crystal & symmetry & system & functional & remark & result \\
\hline
dimolybdenum carbide & Pbcn & vacancy-mediated indium diffusion, replacing molybdenum, paired with a molybdenum vacancy, axes a < c < b, rich limits from the pure elements or spontaneous vacancy formation, competing compounds not considered & RPBE on r2SCAN geometries & the same calculation in r2SCAN missed its lab check; diffusion in real samples may be far faster & Q with thermal equilibrium vacancies (Mo-rich limit) 4.87 eV; Q with thermal equilibrium vacancies (C-rich limit) 4.60 eV \\
gaseous PbOCl & - & name: chlorooxolead & binary-encounter-Bethe (BEB) theory on G0W0 levels//ωB97X-D3(BJ) & not checked against measurements; too low, as an outer core shell is left out & Maxwellian EII rate coefficient at kT_e = 2 eV 2.5e-16 m³/s; Maxwellian EII rate coefficient at kT_e = 3 eV 2.2e-15 m³/s; Maxwellian EII rate coefficient at kT_e = 5 eV 1.4e-14 m³/s; Maxwellian EII rate coefficient at kT_e = 10 eV 7e-14 m³/s \\
aluminum (100) surface, bare before adsorption, with 9.4 × 10¹⁴ Br atoms/cm² adsorbed & - & removal of one surface atom as AlBr2(g), 1.27 nm² slab cell & rev-vdW-DF2//r2SCAN+rVV10 & not checked against measurements; a rebuilt layer, which a real surface needn't reach; an upper bound & lowest-energy removal cost among the sites examined, any ligands taken off the surface 2.01 eV \\
niobium mononitride & Fm-3m & shear plane (110), shear direction [001], remaining stresses zero & PBEsol & not checked against measurements; in r2SCAN the structure is unstable, or nearly so, even before it's strained; another distortion may set in much earlier; the structure may change to another form before the highest stress; earlier instabilities weren't tested & engineering shear strain γ at the ideal shear strength 49 % \\
180° domain wall on (010) in ferroelectric orthorhombic Pca2_1 HfO2 with La substituted for Hf at the wall & - & tetragonal-preserving, in-register wall, -2% biaxial strain normal to the polar direction, q=-1, defect at (0, 0, 0) in non-polar parent coordinates, wall area per defect 52 Å² & r2SCAN on r2SCAN+rVV10 geometries & not checked against measurements; the wall slides freely from some places; uncorrected for its images' field, which can attract the wall & E_b to the domain wall (positive if attractive) 0.346 eV \\
non-crystalline InGaZnO4 & - & Ga atom (bonded to 5 O; 3.01 Å from the defect) at an O vacancy with one H 2.3 Å away (charge -1; as H on metal; the missing O was bonded to 1 In and 2 Ga; the metals nearest to the vacant site are Ga at 1.5 Å, Zn at 1.6 Å, Zn at 2.3 Å, Ga at 2.5 Å and Ga at 3.0 Å) & LAK on r2SCAN geometries & such values missed their lab check; a learned potential made the glass; metals trap two of the electrons, and in HSE06 such forms are almost never as stable as charge +1 & ⁷¹Ga quadrupolar coupling constant C_Q 14.0 MHz \\
hafnium orthosilicate & I41/amd & complex formed by substitutional yttrium on the hafnium site and silicon on the hafnium site, charge 0, spin 1/2, about Cs symmetry, nucleus: Si with 4 O at 1.59 to 1.65 Å, 3.1 Å from the atom with the most spin & DD-PBE0 on HSE06 geometries & a lower, rearranged state exists & net unpaired spin inside the atomic Voronoi polyhedron -0.001 electrons \\
the gas-phase protolysis W(OH)Cl4 + H2O → W(OH)2Cl3 + HCl & - & - & r2SCAN-D4//ωB97X-D3(BJ) & the same calculation in ωB97M-V missed its lab check on transition metals' reaction enthalpies; strong spin-orbit coupling is left out & enthalpy change from reactants to products at 298 K -7.3 kJ/mol \\
BaF2 (111) surface & - & ligand transfer F* + BCl3 → Cl* + BFCl2, which hands Cl to a top Ba atom (originally bonded to 7 F), 1.48 nm² slab cell & rev-vdW-DF2//r2SCAN+rVV10 & not checked against measurements & most strongly bound state energy found, relative to the isolated reactants -2.06 eV; ΔE from the most strongly bound state found to the isolated products 1.29 eV \\
complex of Nb(N(CH3)2)5 with CH3 formed ahead of the gas-phase abstraction Nb(N(CH3)2)5 + CH3 → Nb(CH3NCH2)(N(CH3)2)4 + CH4 & - & spin doublet & r2SCAN-D4//ωB97X-D3(BJ) & not checked against measurements & relative enthalpy ΔH at 298 K (isolated reactants taken as zero) -4.1 kJ/mol \\
H-covered (000-1) surface of InN & - & reaction SiH2(g) + H* → SiH3* (insertion in a surface bond) at a surface N atom, θ_H = 0.75 ML, cell area 1.30 nm² & HSE06-D3(BJ)//r2SCAN+rVV10 & not checked against measurements; a higher saddle may lie on the way; a lower path may exist; a structure isn't fully relaxed & relative energy of the transition state (zero = separated reactants) -0.04 eV \\
single GaSe-type AlSe layer on a single ZrS2 layer in parallel orientation and AbC AbbA registry & - & bottom-up stacking notation, uppercase anions, strained into a commensurate 1×1 cell & rev-vdW-DF2 & not checked against measurements & change in electrostatic potential from the bottom vacuum to the top vacuum 118.3 mV; rigid-layer shear mode frequency 18.7 cm-1; interlayer breathing mode of rigid layers 35.9 cm-1 \\